{"formula": "AlB2-type YSi2(10-10)/L12 CuAu3(100) junction", "xc": "r²SCAN+rVV10", "work per unit area to separate the interface into two free surfaces [J/m²]": 3.42, "minimum atom–atom distance between film and substrate [Å]": 2.41, "contact potential [eV]": -0.46}